Calculated properties

[PBEsol] MoWB8 (C2/m): shortest bond length from B to its first coordination sphere = 1.778 angstrom, longest B–X distance (X = first-shell neighbor) = 1.936 angstrom
[rev-vdW-DF2] AlBN₂ (Pm, monoclinic): shortest bond length from B to its first coordination sphere = 1.376 angstrom, longest B–X distance (X = first-shell neighbor) = 1.376 angstrom
[PBE] FeCoNi2B4 (Pm): shortest bond length from B to its first coordination sphere = 1.788 angstrom, longest B–X distance (X = first-shell neighbor) = 1.815 angstrom
[r2SCAN] B₃C₃MoNb₅ (P3m1, trigonal), at a pressure of 7.5 GPa (remark: doubtful): shortest bond length from B to its first coordination sphere = 2.057 angstrom
[PBEsol] AlAuB₇Ru₃ (Pm, monoclinic): shortest bond length from B to its first coordination sphere = 1.773 angstrom, longest B–X distance (X = first-shell neighbor) = 2.208 angstrom